{"formula": "ordered In0.5Ga0.5As", "case": "recoiling As atom, CuAu-ordered ZB, first shell 2 Ga and 2 In, 144 atoms per supercell, 0 K, recoil direction roughly 3° from [1-1-1], 66° off the closest bond, b = 2.3 Å from the As atom 3.7 Å downstream, single run, ER = 10.9 eV", "xc": "r2SCAN molecular dynamics", "residual As vacancy count": 1, "residual Ga vacancy count": 0.00, "residual In vacancy count": 0.00, "number of surviving interstitials, off-site atoms and antisites": 3, "number of atoms that replaced another atom of the same element": 0.00, "distance between the initial and final positions of the primary knock-on atom (PKA) [Å]": 5.2}